First-principles data

an extra Sc atom in amorphous Si3N4, charge 0, mean over cells' lowest sites | r²SCAN+rVV10 on r²SCAN geometries (remark: not checked against measurements; a learned potential made the glass; the guest binds to a flaw of the glass in some cells; charge or spin leaves the guest in some cells; the glass settled further in some cells) | solution energy (against bulk Sc): -1.58 eV | solution energy (against a free Sc atom): -5.78 eV
interstitially incorporated Ag in amorphous Na2Si2O5, q = +2, E_F = E_g/2 above the VBM, average of the lowest-energy sites of all cells | r²SCAN+rVV10 on r²SCAN geometries (remark: not checked against measurements; a learned potential made the glass) | solution energy (against bulk Ag): 3.73 eV | solution energy (against a free Ag atom): 0.56 eV
amorphous SiO2 of ordinary density, built by bond switching, one H2O molecule, at one cell's lowest site, centred 2.32 Å from the nearest atom of the undisturbed glass, closest contact H to O 1.85 Å | rev-vdW-DF2 on r²SCAN+rVV10 geometries (remark: not checked against measurements; the glass is a bond-switching model) | solution energy (from the free gas, negative if bound): -0.50 eV
tetragonal CuAl2 (copper dialuminide) in I4/mcm, bound Cl–vacancy pair, with the vacancy on the Al site,, Cl adjacent to 4 Al and 2 Cu, including the cost of creating the Al vacancy, relative to gas-phase Cl2 and pure aluminum | PBEsol on rescaled r²SCAN geometries (remark: not checked against measurements) | solution energy (without zero-point energy): 1.08 eV | solution energy (with zero-point energy from r2SCAN): 1.10 eV